DFT results

Q: What does DFT (LDA) give for a (100)-oriented surface of monoclinic Ni₂Au intermetallic (space group No. 12) (13.1 Å thick layer)?
A: The net magnetization is 0.38 μB per atom.